When a free-standing 2D crystal of tetragonal INU (P4/nmm, No. 129) (number of layers: 2) is calculated with HISS, the magnetic moment is 0.67 μB/atom. When a neutral Mg-on-Sn antisite (Mg_{Sn}) in monoclinic Ga2MgN4Sn (Pm, No. 6) (32-atom simulation cell, with respect to the elemental phases) is calculated with MACE-MPA-0 (machine-learned potential), the formation energy is 0.51 eV.